Simulation summary

Au3Pd2Sb2Si3 (P2/m, monoclinic) by PET-OMat-S (machine-learned potential) → max. Γ phonon freq. (computed cell) 318.6 cm^-1
Pt3S6Zn (Cmmm, orthorhombic) by SevenNet-0 (machine-learned potential) → max. Γ phonon freq. (computed cell) 471.0 cm^-1